Calculated properties

HfSiC₂ (Pm), lattice fixed to that of TiSiC₂
functional: DFT-PBEsol
calculated electronic band gap: 0.29 eV

AlTaO4 (P2/c)
functional: DFT-PBEsol
remark: doubtful: it includes the strain energy of another functional's geometry
total energy with respect to the P4̄m2 structure: -186.2 meV atom⁻¹

TiHfSi (P63/mmc)
functional: DFT-r2SCAN
remark: doubtful
N(E) within ~0.2 eV of EF: 0.292 states/eV per atom

C, 2D sheet, uniaxially strained in-plane by +1%, normal to a shortest lattice vector
functional: AM05
remark: doubtful
electron work function: 4.27 eV